Computed values

Compound  Case  Method  Remark  Relative energy with respect to the bulk rutile phase (P42/mnm) [meV per cation]
freestanding (100)-oriented rutile TiO2 (P42/mnm) film 3 cation layers thick  bare  HSE06 on r2SCAN+rVV10 geometries  not checked against measurements; these methods wrongly put other TiO2 phases below rutile  498.6